| crystal | case | functional | remark | initial-state contribution to the O 1s binding energy shift from the average over O atoms in the defect-free film [eV] | initial-state O 1s core-level shift (CLS) from the same atom's binding energy in the pristine structure [eV] |
|---|---|---|---|---|---|
| InGaZnO4 quenched into the amorphous state at 3 K ps⁻¹ | O atom (bonded to 2 In and 2 Zn; 2.32 Å from the defect) at an O vacancy (charge +2; the missing O was bonded to 2 In, 1 Ga and 1 Zn; nearest metals Zn at 2.0 Å, In at 2.4 Å, Ga at 2.6 Å, In at 2.8 Å and Zn at 3.2 Å) | DFT (r2SCAN) | not checked against measurements; a learned potential made the glass; without the cell's charged background, about 0.2 eV higher per unit of positive charge; with the core hole its sign may differ | 0.21 | 0.47 |
| amorphous In-Ga-Zn-O (In:Ga:Zn = 2:2:1) | O atom (bonded to 3 In; 3.91 Å from the defect) at interstitial H (charge -1; as H on metal; nearest metals In at 1.9 Å, In at 2.0 Å, In at 2.2 Å, Zn at 2.9 Å and Ga at 3.2 Å) | DFT (r2SCAN) | not checked against measurements; a learned potential made the glass; usually not the lowest form at this charge; without the cell's charged background, about 0.2 eV higher per unit of positive charge; with the core hole its sign may differ | -0.34 | 0.01 |